Relaxed structures from a DFT study of an O vacancy near the interface of amorphous ZrO2 on amorphous SiO2

They can include metastable forms and reference structures, such as a clean host or a free molecule. Learned potentials proposed many of the starting structures, and made any amorphous part.

A periodic cell (O149Si35Zr40, charge -2), relaxed in HSE06:
224
Lattice="11 0 0 0 11 0 0 0 24.5741" pbc="T T T"
O 7.073 3.67 0.099
Zr 8.036 7.377 0.146
Si 8.068 2.378 0.239
Zr 3.257 10.822 0.344
O 0.763 8.674 0.455
O 1.261 3.301 0.571
O 7.132 1.232 0.967
Zr 4.313 7.622 0.981
O 9.378 2.822 1.096
Zr 10.642 4.672 1.192
O 1.51 0.36 1.333
O 6.231 8.033 1.253
Zr 10.81 10.287 1.25
O 8.714 5.829 1.42
O 9.017 8.726 1.431
Zr 7.322 10.121 1.565
O 3.934 0.914 1.965
O 3.367 9.297 1.963
O 9.181 0.151 2.08
Zr 2.28 2.282 2.247
O 0.59 5.994 2.32
O 4.353 3.338 2.546
O 3.434 6.73 2.556
Zr 5.752 1.928 2.812
O 5.818 10.779 2.946
O 7.444 3.017 3.003
O 0.243 9.101 2.958
O 0.383 2.068 3.118
Zr 7.872 4.999 3.137
Zr 9.352 1.914 3.25
O 2.048 4.029 3.223
O 9.83 4.234 3.242
Zr 1.668 7.667 3.334
O 7.596 9.222 3.384
Zr 9.383 8.33 3.497
O 5.959 5.512 3.596
Zr 3.687 10.505 3.601
Zr 3.884 5.008 3.699
O 2.536 1.072 4.061
O 8.316 6.688 4.264
O 8.054 0.721 4.421
Zr 0.414 5.005 4.377
O 10.924 7.134 4.516
O 2.72 8.831 4.588
O 5.35 1.659 4.734
O 2.176 6.078 4.767
Zr 6.692 10.201 4.938
Zr 0.962 1.81 5.199
O 9.924 2.457 5.288
O 4.68 10.198 5.29
O 3.926 3.907 5.437
O 7.575 4.45 5.43
O 9.316 9.082 5.4
O 6.171 8.233 5.511
O 4.502 6.328 5.636
Zr 6.545 6.276 5.579
O 1.302 3.827 5.774
Zr 9.268 0.42 6.084
O 10.18 5.308 6.081
Zr 4.155 8.388 6.234
Zr 9.879 7.326 6.341
Zr 4.407 2.176 6.439
Zr 8.954 3.69 6.615
Zr 2.758 5.173 6.662
O 2.392 1.453 6.777
O 7.322 10.649 6.803
O 8.041 6.713 7.092
O 8.333 1.891 7.227
O 0.475 8.188 7.222
Zr 0.925 10.318 7.165
O 2.821 9.66 7.429
O 4.891 0.537 7.628
O 3.23 6.992 7.609
O 5.87 2.865 7.704
O 9.943 10.392 7.802
O 3.37 3.647 8.025
O 5.107 8.742 8.005
O 1.215 5.596 8.053
O 0.106 3.076 8.18
Zr 6.797 0.956 8.291
O 5.78 5.731 8.281
O 8.836 4.252 8.597
Zr 1.839 2.216 8.652
Zr 1.647 7.505 8.825
O 1.057 0.351 8.873
Zr 7.763 6.018 9.018
Zr 3.995 10.349 9.044
Zr 10.854 4.668 9.342
O 9.773 6.534 9.344
Zr 5.112 3.978 9.368
Zr 4.875 7.351 9.424
O 8.428 1.072 9.723
O 3.42 1.312 9.66
O 6.062 10.437 9.718
O 3.176 8.506 9.775
O 0.406 8.918 9.837
Zr 10.172 10.721 9.791
O 6.915 7.581 9.914
O 3.787 5.768 10.09
O 5.992 2.205 10.2
O 6.902 4.586 10.292
O 1.412 3.568 10.458
Zr 8.021 2.872 10.649
O 1.065 6.261 10.556
O 9.052 9.246 10.765
O 9.856 3.74 11.015
Zr 10.405 7.617 11.038
Zr 7.045 9.35 11.075
O 10.822 0.964 11.164
O 4.003 3.638 11.19
O 5.105 8.322 11.447
O 3.873 10.584 11.447
Zr 4.24 1.665 11.546
Zr 2.6 5.081 11.567
Zr 0.253 2.625 12.027
O 8.929 6.605 12.054
O 7.333 10.828 12.33
Si 4.175 9.296 12.357
O 2.38 1.875 12.512
O 7.955 2.358 12.534
O 0.386 7.714 12.743
O 5.505 1.581 13.059
O 7.242 8.183 13.146
Si 7.059 1.164 13.173
O 0.966 4.338 13.198
O 3.456 5.895 13.2
O 2.918 8.689 13.184
Si 8.37 7.032 13.471
O 5.183 9.725 13.595
O 0.298 1.863 13.908
Si 1.831 1.414 13.983
O 1.968 10.847 14.194
O 7.684 5.848 14.331
Si 0.052 7.547 14.293
Si 6.155 8.656 14.295
O 9.449 7.77 14.441
O 9.609 4.148 14.531
Si 4.303 6.043 14.55
Si 2.29 9.334 14.539
Si 0.209 4.545 14.639
O 5.348 7.301 14.596
O 7.489 0.899 14.719
O 5.044 4.613 14.795
O 0.39 6.119 14.937
O 2.749 2.145 15.082
O 0.944 8.635 15.074
Si 8.358 4.783 15.348
O 7.038 9.371 15.454
O 3.345 9.279 15.767
O 7.191 3.808 15.943
Si 7.648 10.836 15.896
O 0.666 3.845 16.028
O 3.488 6.299 15.952
Si 5.576 3.902 16.148
O 4.915 2.449 16.443
O 9.178 10.878 16.457
Si 3.371 1.985 16.554
O 9.007 5.542 16.617
O 0.285 1.4 17.048
O 3.118 0.5 17.103
O 6.782 0.268 17.186
Si 3.352 9.926 17.24
Si 0.876 2.91 17.314
O 5.054 4.799 17.413
Si 4.242 6.212 17.388
Si 9.989 0.623 17.649
O 2.478 2.891 17.561
O 5.409 7.309 17.616
O 4.762 9.793 17.945
Si 8.919 5.712 18.206
O 2.359 9.1 18.209
Si 6.172 10.372 18.361
O 9.142 1.766 18.455
O 3.169 6.532 18.553
O 7.652 6.546 18.627
O 0.16 3.415 18.683
O 10.215 6.502 18.727
O 7.044 9.052 18.707
Si 6.457 7.546 18.823
O 10.369 10.54 18.789
O 8.717 4.288 18.922
Si 9.684 3.065 19.272
Si 2.608 7.891 19.269
O 6.019 0.272 19.669
O 1.222 7.535 19.93
Si 10.68 7.197 20.102
O 5.855 7.213 20.282
Si 9.913 10.19 20.308
O 9.906 8.583 20.432
O 3.592 8.394 20.465
O 8.434 10.733 20.647
Si 7.03 0.481 20.896
O 9.66 2.865 20.887
O 7.222 2.064 21.034
O 10.462 6.16 21.324
Si 4.695 7.583 21.345
O 10.945 10.918 21.322
Si 8.361 2.841 21.87
O 3.959 6.27 21.929
O 7.793 4.305 22.22
O 6.311 10.932 22.213
O 5.386 8.499 22.498
O 1.049 7.535 22.747
Si 0.445 0.338 22.803
O 1.003 1.875 22.813
O 5.208 4.22 22.927
Si 10.681 6.609 22.877
O 2.618 4.108 22.992
Si 3.886 5.145 23.119
O 1.729 10.288 23.129
O 8.572 2.058 23.279
Si 6.091 9.752 23.267
Si 6.701 4.609 23.394
O 9.431 7.482 23.35
Si 1.995 2.797 23.747
Si 1.62 8.687 23.696
O 6.788 6.147 23.778
O 10.824 5.388 23.921
O 10.41 -0.001 23.959
O 7.469 9.379 24.03
O 3.18 8.625 24.097
O 3.135 1.775 24.265
O 3.927 5.943 24.515
O 5.196 10.309 24.496

A periodic cell (O299Si70Zr80, charge +2), relaxed in HSE06:
449
Lattice="11 11 0 -11 11 0 0 0 24.5741" pbc="T T T"
Zr -2.976 7.351 0.163
Si -3.059 13.327 0.215
O 7.056 14.588 0.159
O -3.962 14.719 0.197
Zr 3.348 10.794 0.282
Si 8.095 13.334 0.271
Zr -7.827 10.64 0.441
O 1.162 3.322 0.452
O 0.802 19.532 0.468
O 0.742 8.908 0.551
O 1.288 14.272 0.552
O -4.003 12.204 0.938
Zr -6.676 7.504 0.968
Zr 4.314 7.564 0.96
O 7.162 12.188 1.01
O -1.745 13.753 1.102
Zr -0.364 15.576 1.099
O -1.608 2.786 1.179
Zr -0.451 4.77 1.22
O 6.224 8.021 1.24
O -9.598 11.274 1.24
O -2.217 16.767 1.194
Zr -0.255 21.122 1.18
O -4.807 7.986 1.268
O 1.729 11.389 1.344
O -2.298 5.652 1.435
Zr -0.139 10.581 1.421
O -1.995 19.664 1.401
O -2.008 8.635 1.45
Zr 7.292 10.043 1.532
Zr -3.789 10.055 1.55
Zr 2.178 2.28 1.903
O 4.107 11.891 1.93
O 3.426 9.264 2.045
O -7.71 9.194 2.057
O -2.027 11.066 2.09
O 9.216 11.129 2.07
Zr 2.393 13.204 2.088
O -7.36 11.807 2.246
O 0.566 16.865 2.318
O 0.429 6.177 2.433
O 3.379 6.664 2.544
O -6.861 14.286 2.463
O 4.233 14.375 2.577
O 3.473 17.591 2.555
Zr -3.262 15.877 2.698
Zr 5.774 12.952 2.763
Zr -5.466 12.855 2.884
O 0.277 9.269 2.988
O -5.225 10.758 3.012
O 5.954 10.793 3.046
O 0.06 12.328 2.993
O -3.74 13.919 3.043
O 0.19 19.969 2.969
O 0.501 1.753 3.114
O 7.55 13.901 3.127
O -1.33 15.127 3.147
Zr -1.566 1.844 3.187
Zr -1.846 12.855 3.183
O 1.84 3.783 3.316
Zr -3.044 4.921 3.323
Zr 1.743 7.848 3.344
O -3.493 9.027 3.333
O 7.596 9.088 3.338
Zr 1.659 18.531 3.285
O -1.073 4.084 3.387
O 1.431 14.434 3.361
Zr -1.56 8.406 3.451
O -5.147 16.309 3.471
Zr -1.651 19.128 3.497
Zr 3.844 10.528 3.604
Zr 3.748 4.967 3.705
Zr -7.459 10.345 3.781
Zr 4.055 16.044 3.815
O -4.933 5.399 3.853
O -2.067 6.545 4.03
O 2.598 12.066 3.979
O -2.834 17.416 3.951
Zr 0.244 15.934 4.327
Zr 0.061 5.527 4.421
O 8.329 11.526 4.447
O -2.938 11.574 4.469
O -8.268 8.574 4.642
O 2.839 8.881 4.639
O 2.15 16.878 4.616
O -0.09 18.042 4.562
O 2.073 6.079 4.71
O 0.069 7.603 4.74
O 5.338 12.733 4.66
O -8.984 11.259 4.837
O -6.032 12.688 4.767
Zr 1.362 2.445 4.917
Zr -4.254 9.916 4.939
Zr 6.814 9.976 4.959
Zr 1.052 12.96 4.971
O -1.12 13.339 5.207
O -6.251 9.964 5.285
O 4.833 10.229 5.333
O -0.716 2.063 5.371
O 3.249 3.632 5.371
O -1.984 9.194 5.391
O 3.694 14.762 5.371
Zr -4.456 17.085 5.386
O -1.853 19.804 5.412
O -3.058 4.552 5.547
O 6.09 8.097 5.49
O 4.479 5.929 5.577
O -4.781 7.924 5.553
O 0.203 11.173 5.648
O -3.71 15.265 5.74
O 4.451 17.096 5.718
O 0.716 4.1 5.834
O 1.132 14.821 5.817
O -1.025 16.22 5.931
Zr -4.433 6.009 6.067
Zr -1.856 11.363 6.176
O -0.862 5.77 6.295
Zr -6.768 8.178 6.251
Zr 4.191 8.42 6.301
Zr 9.068 11.606 6.282
Zr 4.348 13.117 6.364
Zr -1.02 18.218 6.476
Zr -1.138 7.721 6.551
Zr -6.704 13.245 6.613
Zr -2.106 14.638 6.618
Zr 2.624 16.127 6.633
Zr -1.409 3.779 6.719
Zr 2.62 5.227 6.701
Zr -9.589 10.528 6.75
O 2.306 12.519 6.743
O -3.761 10.638 6.829
O -8.858 12.678 6.841
O 7.383 10.714 6.856
O -2.97 17.677 6.991
O 0.476 19.511 7.081
O -2.94 6.952 7.234
Zr 1.045 10.346 7.226
O 8.313 13.157 7.179
O 0.621 8.292 7.346
O -2.644 12.816 7.304
O -8.154 9.423 7.359
O 2.927 9.777 7.447
O 3.205 7.038 7.521
O 10.486 10.919 7.549
O -6.295 11.518 7.597
O 5.752 13.955 7.596
O 4.92 11.588 7.654
O 0.917 16.9 7.699
O 3.258 17.871 7.674
O -1.07 10.272 7.796
O -5.174 13.815 7.79
O 3.366 3.749 8.018
O -5.887 8.726 7.977
O 5.157 8.763 8.039
O 1.241 5.654 8.145
O -5.067 5.751 8.123
O 3.279 14.753 8.055
O 0.134 3.168 8.217
O 0.161 14.171 8.176
O 5.744 5.773 8.373
Zr -4.302 11.915 8.35
Zr 6.736 12.15 8.355
O -2.011 4.403 8.547
O -2.133 15.298 8.548
Zr 1.632 18.705 8.597
O -9.297 11.106 8.734
Zr 1.857 13.299 8.725
O 0.954 11.478 8.833
Zr 1.784 2.169 8.934
Zr -3.244 17.053 8.934
Zr 1.711 7.546 8.962
Zr -3.132 6.131 9.107
Zr -7.175 10.446 9.115
Zr 4.112 10.388 9.13
O -1.218 17.679 9.166
Zr 5.152 15.039 9.333
Zr -0.139 15.766 9.295
O -1.16 6.648 9.434
Zr -5.899 15.024 9.443
Zr -0.087 4.8 9.469
Zr 4.952 7.387 9.494
Zr -6.116 7.463 9.469
Zr 10.415 10.792 9.612
O 8.577 12.151 9.63
O -5.024 10.488 9.728
O 6.146 10.539 9.707
O -2.621 12.037 9.709
O 3.427 12.336 9.681
O -7.448 12.552 9.714
O -7.835 8.568 9.766
O 3.236 8.565 9.773
Zr -0.859 10.791 9.819
O 0.463 20.032 9.782
O 6.993 7.649 9.871
O 0.471 9.007 9.898
O -4.08 7.646 9.952
O 3.749 5.865 10.121
O 6.102 13.275 10.051
O 3.965 16.775 10.08
O -4.044 4.637 10.238
O -4.96 13.251 10.286
O -4.055 15.606 10.256
O 1.117 17.33 10.332
O 0.333 1.285 10.513
O 1.487 3.703 10.505
O 1.411 14.658 10.458
O 9.181 9.43 10.635
Zr -2.945 13.9 10.633
Zr 8.075 13.911 10.636
O 1.078 6.342 10.654
O -1.939 9.316 10.801
Zr -0.549 18.674 10.942
O -1.096 3.762 11.029
Zr 7.177 9.414 11.045
O -1.143 14.891 10.957
Zr -3.957 9.433 11.12
O -0.224 12.119 11.099
O 4.01 14.647 11.124
Zr -0.552 7.749 11.15
O -6.902 14.752 11.298
O -5.895 8.42 11.429
O 5.171 8.407 11.421
O 3.905 10.62 11.438
O -7.152 10.683 11.447
Zr 2.652 16.161 11.497
Zr 4.098 12.703 11.639
Zr 2.66 5.17 11.663
Zr -6.649 12.762 11.653
O -2.093 17.737 11.875
Zr 0.335 2.691 12.024
O -2.017 6.68 12.11
Zr 0.184 13.754 12.077
O -3.653 10.924 12.318
O 7.391 10.89 12.287
Si 4.242 9.35 12.379
Si -6.83 9.378 12.353
O -8.572 12.974 12.504
O -2.902 13.404 12.522
O 7.987 13.385 12.493
O 2.302 12.904 12.554
O 0.431 18.595 12.637
O 0.44 7.842 12.819
O 5.522 12.639 12.97
O 7.273 8.252 13.075
O -8.066 8.694 13.132
O -5.372 12.709 13.134
O 3.485 16.933 13.123
O 0.957 4.309 13.214
O -3.735 8.256 13.152
O 2.992 8.752 13.211
Si -3.823 12.248 13.219
Si 7.069 12.206 13.15
O 0.961 15.386 13.223
O 3.449 6.01 13.262
Si -2.627 18.055 13.345
Si -2.598 7.116 13.529
O -5.803 9.801 13.569
O 5.259 9.805 13.582
O 0.284 1.698 13.734
Si -9.137 12.421 13.946
O 0.205 12.907 13.905
Si 1.717 12.4 14.024
O 1.803 10.819 14.114
O -8.863 10.878 14.1
O -3.316 16.849 14.16
Si 0.078 18.548 14.208
Si -4.843 8.725 14.3
Si 6.222 8.716 14.274
O -1.525 18.756 14.301
O -3.269 5.939 14.401
Si 0.083 7.606 14.364
O -1.408 4.155 14.473
O -1.516 7.87 14.484
Si -8.688 9.35 14.491
Si 4.312 17.092 14.503
Si 4.339 6.135 14.6
O -5.66 7.366 14.55
O 5.409 7.369 14.571
Si 2.311 9.378 14.562
O -1.379 15.245 14.558
Si 0.175 4.566 14.657
O -3.367 11.931 14.733
O 7.461 11.951 14.693
Si 0.223 15.609 14.687
O 5.059 15.667 14.726
O -5.981 15.675 14.791
O 0.378 6.133 14.91
O 0.896 19.735 14.916
O 0.442 17.183 14.962
O 2.682 13.047 15.124
O -8.339 13.222 15.072
O 1.044 8.6 15.178
Si -2.686 15.867 15.299
Si -2.625 4.793 15.357
O 7.123 9.407 15.416
O -3.958 9.436 15.452
O -7.679 9.249 15.737
O 3.389 9.458 15.759
O -3.823 3.843 15.91
Si -3.271 10.865 15.926
Si 7.646 10.894 15.884
O -3.828 14.849 15.867
O 3.459 17.328 15.879
O 0.63 3.833 16.012
O 3.562 6.421 16.006
Si -5.439 14.921 16.124
O 0.654 14.875 16.058
Si 5.561 14.952 16.097
O 9.163 10.967 16.448
O -6.12 13.467 16.376
O 4.897 13.499 16.36
O -1.742 10.85 16.488
Si -7.667 13.018 16.53
O -1.88 5.417 16.645
Si 3.375 13.009 16.582
O -2.172 16.73 16.566
O -7.946 11.514 17.006
O 0.271 1.429 17.077
O 6.727 11.287 17.144
O 0.33 12.415 17.08
Si -7.644 9.954 17.189
O -4.118 11.325 17.217
O 3.204 11.564 17.249
Si 0.857 2.938 17.333
Si 3.386 9.978 17.287
Si 0.892 13.938 17.348
O 5.024 15.85 17.349
Si 4.162 17.232 17.345
Si 4.326 6.247 17.433
O -5.946 15.79 17.412
O 2.462 2.918 17.559
O 5.566 7.264 17.637
O 2.498 13.959 17.555
O -5.741 7.38 17.651
Si -0.96 11.624 17.688
Si 9.97 11.661 17.672
O -6.198 9.902 17.808
O 4.79 9.737 17.989
Si -2.118 5.7 18.209
O -8.596 9.124 18.188
O 2.372 9.124 18.209
Si -2.074 16.763 18.17
Si -4.799 10.397 18.331
O -3.465 6.502 18.371
Si 6.19 10.389 18.355
O -1.835 12.762 18.465
O 9.132 12.797 18.498
O 3.048 17.499 18.487
O 3.267 6.592 18.6
O -0.699 17.468 18.63
O 0.137 3.471 18.688
O -3.965 9.043 18.653
O 7.108 9.101 18.708
O 0.18 14.421 18.724
O -0.897 6.568 18.775
Si -4.576 7.547 18.759
O 10.323 10.534 18.775
O -2.267 15.291 18.782
O -3.223 17.612 18.849
Si 6.543 7.59 18.879
O -0.592 10.567 18.86
O -2.309 4.327 19.027
Si -1.324 14.089 19.249
Si 2.604 18.891 19.224
Si -1.323 3.098 19.309
Si 2.612 7.924 19.281
O 6.069 11.319 19.648
O -5.007 11.227 19.681
O 1.211 7.522 19.887
O 1.215 18.635 19.933
Si -0.305 18.181 20.02
Si -0.331 7.228 20.12
O -5.053 7.208 20.272
O 5.856 7.319 20.317
Si 9.896 10.131 20.284
O -7.358 8.339 20.398
Si -1.098 10.215 20.36
O -1.153 19.522 20.374
O 3.537 8.423 20.532
O -1.078 8.612 20.509
O 8.456 10.723 20.713
O -2.587 10.754 20.671
O -1.304 2.858 20.926
Si -4.006 11.483 20.901
Si 7.047 11.479 20.903
O -1.415 13.929 20.874
O -3.849 13.077 21.017
O 7.246 13.051 21.129
O -0.482 17.105 21.231
Si -6.252 7.565 21.293
O -0.006 21.786 21.294
O -0.492 6.188 21.36
Si 4.662 7.597 21.355
O -0.11 10.936 21.429
Si -2.715 13.86 21.844
Si -2.587 2.82 21.922
O 3.966 6.241 21.91
O 4.037 17.245 21.903
O 6.271 10.891 22.186
O -4.709 10.953 22.246
O -3.137 4.282 22.324
O -3.258 15.319 22.268
O -5.643 8.502 22.488
O 5.324 8.466 22.582
O 1.128 18.405 22.736
O 1.056 1.739 22.787
Si -10.534 11.208 22.767
Si 0.469 11.408 22.847
O 1.087 12.916 22.762
Si -0.253 17.492 22.784
O 2.615 4.039 22.932
Si -0.334 6.668 22.898
O 1.009 7.625 22.851
O 5.247 15.161 22.928
O 2.656 15.113 22.952
O -5.826 15.181 22.982
Si 3.854 5.119 23.086
Si 3.945 16.116 23.067
Si 6.104 9.724 23.247
O -9.244 10.176 23.161
O 1.763 10.357 23.169
O -1.629 7.487 23.346
Si -4.962 9.756 23.264
O 8.654 13.034 23.34
O -2.542 13.063 23.264
O -1.489 18.389 23.282
Si -4.279 4.552 23.449
Si -4.346 15.612 23.434
Si 1.975 2.748 23.674
Si 2.054 13.816 23.705
Si 1.644 19.564 23.69
Si 1.57 8.785 23.785
O -0.133 16.269 23.84
O -4.289 17.153 23.824
O -4.24 6.081 23.88
O 10.405 10.853 23.906
O -0.17 5.481 23.998
O 7.508 9.349 23.976
O -3.605 9.348 24.064
O -0.489 11.221 24.106
O -7.806 8.558 24.157
O 3.15 8.67 24.177
O 3.186 12.826 24.333
O 3.843 5.923 24.49
O -5.873 10.307 24.517
O -7.948 12.788 24.465
O 3.942 16.877 24.492
O 5.304 10.291 24.557
Zr -2.924 18.381 24.571
